Simulation summary

Task: estimate the r²SCAN+rVV10//rev-vdW-DF2 result for Si-terminated TaSi2(10-12) with an adlayer of N(CH3)2 (slab area 1.53 × 10⁻¹⁴ cm² per cell) (remark: not checked against measurements; the surface itself rearranges; a forced packing, past saturation; may be far too high, as forms that rebuild the surface were set aside).
Answer: mean energy of formation per adspecies at a surface density of 7.9 nm⁻², relative to CH4(g), NH3(g) and H2(g) 2.74 eV

Task: estimate the LC-ωPBE result for a C_3≡Si• defect near the interface of SiO2 on the polar faces of 4H-SiC (0.8 Å into the 4H-SiC from interface 1, the Si face, (0001), of 4H-SiC against SiO2, total charge 0, reaction: Si• + H2 → Si-H + H) (remark: one path at one site in one model; the released atom ends up bonded, not free; the same calculation in HSE06 missed its lab check).
Answer: initial-state energy on the reaction path, measured from the bare neutral dangling bond and isolated H2 0.11 eV, transition-state energy relative to the isolated neutral dangling bond and gas-phase H2 1.18 eV, final-state energy relative to the isolated neutral dangling bond and gas-phase H2 -1.30 eV and total-energy change from separated reactants to separated products 0.81 eV

Task: estimate the transition-state theory on r²SCAN+rVV10 result for the reaction tBuCOOH → O2CtBu* + H* (by O-H scission; tBuCOOH = pivalic acid) on amorphous HfO2 with 6.7 OH per nm² (1.19 nm² cell, gas at 10 Pa) (remark: this method missed its lab check on sticking probabilities; a lower path may exist; an unconfirmed saddle; one patch of a glass that a learned potential made; other bonds change too; with estimated vibrations).
Answer: log10 A (s⁻¹), reaction from the adsorbed state, 250 °C 12.8 and log k (base 10, k in s⁻¹) for the surface reaction from the adsorbed state at 250 °C 11.6

Q: What does r²SCAN+rVV10 give for one Sn atom on free-standing monolayer 1H-WS2 with one W vacancy (remark: this method missed its lab check)?
A: The binding energy at the most stable site, relative to the free atom (positive = bound) is 5.00 eV, the saddle-point energy for permeation relative to the free atom is -2.84 eV, the energy change on moving one Sn atom from the bulk to its most stable site is -1.61 eV, the transition-state energy of through-layer migration, bulk tin as reference is 0.55 eV, the most favorable site energy, adatom on the perfect sheet as reference is -3.98 eV and the energy of the penetration transition state referenced to the adatom on the pristine sheet is -1.83 eV.

Q: What does PBE0-D3(BJ)//ωB97X-D3(BJ) give for dissociative electron attachment to gas-phase C3F3 forming CF⁻ and CF2C (parent molecule: trifluoropropargyl radical) (remark: not checked against measurements)?
A: The thermochemical reaction threshold ΔE(0 K) is 5.18 eV.

Task: estimate the rev-vdW-DF2 result for titanium incorporated at one Si lattice site 4.5 Å beneath the IrSi(011) surface (Si-terminated) (b < a < c setting) (remark: this method missed its lab check on pure metals; a whole plane shifted sideways, so it may depend on the slab's size).
Answer: energy to replace one silicon atom with titanium using the elemental solids as reservoirs 0.21 eV

Q: What does harmonic transition-state theory on optB88-vdW//rev-vdW-DF2 give for hydrogen transfer from adsorbed SiHOCH(CH2N(CH3)2)(CH3) to the Ni-terminated δ-Ni2Si(100) surface (b < a < c cell) leaving adsorbed SiOCH(CH2N(CH3)2)(CH3) (remark: the same calculation in rev-vdW-DF2 missed its lab check on barriers; no saddle, as the path falls straight to the products)?
A: The base-10 logarithm of the forward reaction rate constant in s⁻¹ at 200 °C is 9.0, the base-10 logarithm of the forward reaction rate constant in s⁻¹ at 300 °C is 9.7, the base-10 logarithm of the forward reaction rate constant in s⁻¹ at 400 °C is 10.3 and the log10 of the site-normalized backward rate constant in s⁻¹ at unit coverages, 300 °C is 10.2.

Task: estimate the r²SCAN+rVV10 result for a free-standing (010) film of 6 cation layers cut from antipolar orthorhombic (Pbca) Hf0.5Zr0.5O2 (indexed on a 10.0 × 5.2 × 5.1 Å cell, Hf and Zr in alternate planes, in-plane lattice relaxed, with areas as cut, bare) (remark: not checked against measurements).
Answer: E_surf (mean of both faces) 2.07 J m⁻², ΔE vs. bulk monoclinic (P21/c) 568.7 meV per cation, E_rel of the parent crystal (reference: bulk monoclinic P21/c) 21.6 meV per cation and magnitude of the vacuum-level offset between the two faces 0.84 eV

Q: What does r2SCAN meta-GGA give for interstitial C in Nb in Im-3m (most stable site, C next to 6 Nb, C taken from CH4 with release of H2) (remark: this method missed its lab check on heats of solution)?
A: The solution energy E_sol excluding zero-point energy is 0.26 eV and the heat of solution with zero-point correction is -0.30 eV.

Q: What does r2SCAN meta-GGA give for beryllium at the boron position in BN in F-43m, No. 216?
A: The shortest Be–N bond length, q = 0 is 1.60 angstrom and the off-center displacement of Be (charge state 0) is 0.15 angstrom.

Task: estimate the r2SCAN meta-GGA result for an O atom (bonded to 1 Ga and 3 Zn; 4.00 Å from the defect) at interstitial H (charge +1; as a hydroxyl; nearest metals Zn at 2.4 Å, Zn at 2.4 Å, Zn at 2.4 Å, Ga at 2.4 Å and In at 2.7 Å) in low-density amorphous InGaZnO4 (5.53 g/cm³) (remark: such values missed their lab check; a learned potential made the glass).
Answer: ¹⁷O quadrupole coupling constant (C_Q) 4.06 MHz and electric-field-gradient (EFG) asymmetry η 0.27

Task: estimate the TASK on r²SCAN+rVV10 geometries result for 2H-phase WSe2 (P63/mmc) with 1.56% As-for-Se substitution (dopant concentration 5.0×10²⁰ cm⁻³) (layered bulk crystal, periodic neutral dopants, pristine r2SCAN+rVV10 cell, no SOC) (remark: not checked against measurements).
Answer: no. of itinerant holes per dopant atom 1